Simulation summary

Crystal & Space group & System & Functional & Remark & Result & expt. \\
\hline
ScGa2Al3N6 & P3m1 & S_N defect (site 4 of 6), 1/18 substitution & DFT-LDA & doubtful: it includes the strain energy of another functional's geometry & substitution energy E_sub 3.06 eV & - \\
Al4In3GaN8 & Cm & - & GGA-PBEsol & doubtful: it relaxed to a cell whose proportions differ from the given one's by over 8% & computed band-gap energy 0.89 eV & - \\
Nb3AlC2N2 & P3m1 & - & HSE06 hybrid DFT & - & average DOS within approximately ±0.4 eV of the Fermi level 0.364 states/eV per atom & - \\
Fe2PtNi & I-4m2 & (100) surface, 3.7 Å film & r2SCAN meta-GGA & - & total magnetic moment per atom 1.90 Bohr magnetons per atom & - \\
H3CdSI3 & P1 & sheet, 4 layers & HSE06+D3 & - & cleavage energy 0.14 J/m^2 & - \\
Cd2Hg2STe3 & Pmm2 & Se_Te defect (site 1 of 3), 1/12 substitution & HSE06 hybrid DFT & doubtful: it includes the strain energy of another functional's geometry & substitution energy E_sub -0.18 eV & - \\
CaAs2 & Pnma & Ge substituting for As (7-fold site), 1 in 16 & HSE06 hybrid DFT & doubtful & total magnetization of the cell 0.000 μB; maximum local spin moment 0.000 μB & - \\
UPt & R-3m & - & r2SCAN meta-GGA & - & total magnetic moment per atom 0.93 Bohr magnetons per atom & UPt (CrB type, Cmcm): saturation moment per atom 0.113 μB \\
Cu3AsS4 & Pmn21 & I_S defect (site 2 of 3), 1/16 substitution & DFT-LDA & doubtful: it includes the strain energy of another functional's geometry & substitution energy E_sub 0.87 eV & - \\
ZrTiI4 & Cm & two-dimensional (2D) nanosheet, 1 layer thick & rVV10 & - & IP 4.33 eV & - \\
V3Mo2Rh & P4/mmm & - & HSE06 hybrid DFT & - & average DOS within approximately ±0.4 eV of the Fermi level 0.565 states/eV per atom & - \\
UIr2Si2 & P4/nmm & (100) surface, 4.1 Å film & r2SCAN meta-GGA & not the ground state & computed band-gap energy 0.00 eV & bulk UIr2Si2 (CaBe2Ge2 type, P4/nmm): band gap 0 eV (a metal, no gap) \\
cubic Nb3Sn & - & - & GGA-PBEsol & - & average DOS within approximately ±0.4 eV of the Fermi level 1.156 states/eV per atom & - \\
(010)-oriented La2YScO6 surface & P21/c & film 8.9 angstroms in thickness & GGA-PBEsol & - & IP 5.42 eV & - \\
SrCuInS3 & P21/m & - & SevenNet-0 (machine-learned potential) & - & average volume per atom 22.2 Å3/atom & - \\
TaOCl2Br & C2/m & S_Cl defect (2-fold site), 1/12 substitution & HSE06+D3(BJ) & - & computed widest gap in the density of states around E_F 2.276 eV; computed occupied-unoccupied gap 2.276 eV; total magnetization of the cell 1 μB; maximum local spin moment 0.721 μB & - \\